DFT results

rev-vdW-DF2 run on CO2 on CO/Ir(111) at a precoverage of 3.9 CO/nm², 1.03 nm² cell finished: net Bader charge on the adsorbate = -0.02 e, work function change on adsorption = -0.04 eV, highest harmonic wavenumber of the adsorbate = 2334 cm-1
rev-vdW-DF2 run on Al(CH3)Cl adsorbed on Al-terminated D023-ZrAl3(110) finished: net Bader charge on the adsorbate = -0.57 e, work function change on adsorption (one adsorbate per 1.47 nm²) = 0.11 eV, highest harmonic wavenumber of the adsorbate = 3006 cm-1
rev-vdW-DF2 run on CH3CH(CH3)OH adsorbed on Ru(0001) precovered with 2.9 CH2CHCH2 per nm², 1.02 nm² cell finished: net Bader charge on the adsorbate = -0.04 e, work function change on adsorption = -0.28 eV, highest harmonic wavenumber of the adsorbate = 3220 cm-1
rev-vdW-DF2 run on CH adsorbed on Rh(211) precovered with 5.6 C per nm², 1.07 nm² cell (remark: the layer rearranges into a lower form than its reference) finished: net Bader charge on the adsorbate = -0.28 e, work function change on adsorption = -0.13 eV, highest harmonic wavenumber of the adsorbate = 2975 cm-1
rev-vdW-DF2 run on cyclo[C(CHCH)CHCHCHCH] adsorbed on Al-terminated Ni2Al3(10-11) finished: net Bader charge on the adsorbate = -2.81 e, work function change on adsorption (one adsorbate per 1.21 nm²) = -0.15 eV, highest harmonic wavenumber of the adsorbate = 3110 cm-1
r²SCAN+rVV10 run on ZrCl4/amorphous Al2O3 adsorption system with a bare substrate, coverage 0.90 per nm², intact (remark: one small patch, and a learned potential made the glass; at best metastable, as a reacted form is lower in r2SCAN+rVV10) finished: net Bader charge on the adsorbate = -0.23 e, vacuum level shift on adsorption = 0.50 eV
r²SCAN+rVV10 run on Mo(CO)6 on clean GaAs(110), coverage 0.74 per nm², intact finished: net Bader charge on the adsorbate = -0.07 e, vacuum level shift on adsorption = -0.35 eV
rev-vdW-DF2 run on C2H5 on CO/Mo(110) at a precoverage of 10.7 CO/nm², 1.12 nm² cell finished: net Bader charge on the adsorbate = -0.31 e, work function change on adsorption = -0.19 eV, highest harmonic wavenumber of the adsorbate = 3060 cm-1
r²SCAN+rVV10 run on atomic H adsorbed on amorphous Si3N4 with 4.3 NH2 and 4.3 NH per nm², coverage 0.86 per nm² (remark: a self-trapped state could be lower; one small patch, and a learned potential made the glass; the surface is metastable, as it has a lower form) finished: net Bader charge on the adsorbate = 0.21 e, vacuum level shift on adsorption = 1.17 eV, magnitude of the adsorbate's Hirshfeld spin moment = 0.14 μB
rev-vdW-DF2 run on atomic H adsorbed on Ni/Si-terminated NiSi(111) precovered with 1.9 (EtCp) per nm², 1.54 nm² cell finished: net Bader charge on the adsorbate = -0.64 e, work function change on adsorption = 0.03 eV, highest harmonic wavenumber of the adsorbate = 1999 cm-1
rev-vdW-DF2 run on CH2OH on the Si-terminated ZrSi2(021) surface (axes c < a < b) finished: net Bader charge on the adsorbate = -0.68 e, work function change on adsorption (one adsorbate per 0.92 nm²) = -0.49 eV, highest harmonic wavenumber of the adsorbate = 3498 cm-1
r²SCAN+rVV10 run on WCl5 on the chlorinated (-111) surface of monoclinic HfO2, carrying 2.3 terminal and 6.9 bridging Cl per nm², coverage 0.76 per nm², intact finished: net Bader charge on the adsorbate = -0.08 e, vacuum level shift on adsorption = 0.56 eV, magnitude of the adsorbate's Hirshfeld spin moment = 0.99 μB
rev-vdW-DF2 run on CH3NCH2 on Si-terminated NbSi2(10-12) with 5.9 N atoms per nm² preadsorbed, 1.53 nm² cell (remark: the surface itself rearranges; the layer rearranges into a lower form than its reference) finished: net Bader charge on the adsorbate = -1.33 e, work function change on adsorption = -0.37 eV, highest harmonic wavenumber of the adsorbate = 3005 cm-1
rev-vdW-DF2 run on atomic Rh adsorbed on Al/Rh-terminated RhAl(110) precovered with 11.9 Al per nm², 1.01 nm² cell finished: net Bader charge on the adsorbate = -2.03 e, work function change on adsorption = -0.09 eV, highest harmonic wavenumber of the adsorbate = 150 cm-1
r²SCAN+rVV10 run on pyridine adsorbed on AlN(10-10), with one OH on each top Al and one H on each top N, coverage 1.08 per nm², intact (remark: the surface is metastable, as it has a lower form) finished: net Bader charge on the adsorbate = 0.05 e, vacuum level shift on adsorption = -0.62 eV
r²SCAN+rVV10 run on MoO2Cl2 adsorbed on zinc-blende ZnS(110) with a H2S layer of one per top Zn, 1/3 split into SH and H, coverage 0.82 per nm², intact finished: net Bader charge on the adsorbate = -0.21 e, vacuum level shift on adsorption = 0.58 eV
r²SCAN+rVV10 run on InMe3 adsorbed on Ge(111), with one H on each top Ge atom, coverage 0.80 per nm², intact (remark: at best metastable, as a reacted form is lower in r2SCAN+rVV10) finished: net Bader charge on the adsorbate = -0.05 e, vacuum level shift on adsorption = 0.20 eV
rev-vdW-DF2 run on atomic H adsorbed on Co/Si-terminated CoSi(100) precovered with 1.9 (EtCp) per nm², 1.56 nm² cell finished: net Bader charge on the adsorbate = -0.22 e, work function change on adsorption = 0.07 eV, highest harmonic wavenumber of the adsorbate = 1821 cm-1
r²SCAN+rVV10 run on CH4 on InP(100) (2×2) with P dimers each bearing a single H, coverage 0.72 per nm², intact finished: net Bader charge on the adsorbate = -0.02 e, vacuum level shift on adsorption = -0.07 eV
rev-vdW-DF2 run on atomic H adsorbed on Si-terminated PtSi(011) (axes b < a < c) precovered with 2.5 H per nm², 1.58 nm² cell finished: net Bader charge on the adsorbate = -0.61 e, work function change on adsorption = -0.01 eV, highest harmonic wavenumber of the adsorbate = 2087 cm-1
rev-vdW-DF2 run on cyclo-C(CCH3)CHCHCHCH adsorbed on the Co/Si-terminated CoSi2(110) surface (remark: the surface itself rearranges) finished: net Bader charge on the adsorbate = -2.40 e, work function change on adsorption (one adsorbate per 1.21 nm²) = -0.70 eV, highest harmonic wavenumber of the adsorbate = 3000 cm-1
rev-vdW-DF2 run on CH3CH2C adsorbed on Al/Cu-terminated η2-CuAl(001) (axes b < c < a) finished: net Bader charge on the adsorbate = -1.60 e, work function change on adsorption (one adsorbate per 1.23 nm²) = -0.13 eV, highest harmonic wavenumber of the adsorbate = 2995 cm-1
rev-vdW-DF2 run on SiH2OCH3/HfSi(210) (Si termination, lattice parameters b < c < a) finished: net Bader charge on the adsorbate = -0.52 e, work function change on adsorption (one adsorbate per 1.07 nm²) = -0.67 eV, highest harmonic wavenumber of the adsorbate = 3038 cm-1
rev-vdW-DF2 run on Hf(CH3)(NH2)Cp2 adsorbed on Hf/N-terminated HfN(100) finished: net Bader charge on the adsorbate = -0.77 e, work function change on adsorption (one adsorbate per 1.54 nm²) = 0.00 eV, highest harmonic wavenumber of the adsorbate = 3426 cm-1
rev-vdW-DF2 run on Sc(Me-amd)3 adsorbed on Al/Sc-terminated Al3Sc(111) precovered with 6.9 H per nm², 2.03 nm² cell, Me-amd: N,N'-dimethylacetamidinate (remark: the search may have missed a lower arrangement of the layer) finished: net Bader charge on the adsorbate = -0.53 e, work function change on adsorption = -1.44 eV, highest harmonic wavenumber of the adsorbate = 3061 cm-1
r²SCAN+rVV10 run on clean monoclinic ZrO2(001) substrate after OH adsorption, coverage 0.93 per nm², intact (remark: the surface is metastable, as it has a lower form; a bond of the surface opens) finished: net Bader charge on the adsorbate = -0.69 e, vacuum level shift on adsorption = -0.03 eV, magnitude of the adsorbate's Hirshfeld spin moment = 0.05 μB
rev-vdW-DF2 run on SiBrCl* on Si-terminated Mo5Si3(110) finished: net Bader charge on the adsorbate = -0.27 e, work function change on adsorption (one adsorbate per 1.01 nm²) = 0.50 eV, highest harmonic wavenumber of the adsorbate = 492 cm-1
rev-vdW-DF2 run on SiH3N(CH3)2 on CO-covered, Si-terminated Mo3Si(110) (CO coverage 3.0 nm⁻²), 1.35 nm² cell finished: net Bader charge on the adsorbate = -0.51 e, work function change on adsorption = -0.67 eV, highest harmonic wavenumber of the adsorbate = 3046 cm-1
rev-vdW-DF2 run on atomic Cl adsorbed on Si-terminated C54-TiSi2(111) precovered with 5.9 I per nm², 1.36 nm² cell (remark: the surface itself rearranges; the layer has a lower arrangement that the search missed) finished: net Bader charge on the adsorbate = -0.74 e, work function change on adsorption = -0.07 eV, highest harmonic wavenumber of the adsorbate = 305 cm-1
r²SCAN+rVV10 run on Sn(NMe2)4 adsorbed on hydroxylated rutile SnO2(110), with 4.7 terminal OH and 4.7 bridging OH per nm², coverage 0.78 per nm², intact (remark: at best metastable, as a reacted form is lower in r2SCAN+rVV10) finished: net Bader charge on the adsorbate = 0.11 e, vacuum level shift on adsorption = -0.70 eV
r²SCAN+rVV10 run on MgCp2 adsorbed on fluorinated bixbyite Y2O3(111), with 3.1 bridging F per nm², coverage 0.52 per nm², intact (remark: partly dissociated, with a bond stretched by over 18%) finished: net Bader charge on the adsorbate = 0.15 e, vacuum level shift on adsorption = 0.50 eV
rev-vdW-DF2 run on H2 on the Al/Ir-terminated (110) surface of IrAl at an initial I coverage of 4.9 atoms nm⁻², 1.02 nm² cell (remark: it may split as it lands) finished: net Bader charge on the adsorbate = -0.02 e, work function change on adsorption = 0.00 eV, highest harmonic wavenumber of the adsorbate = 4250 cm-1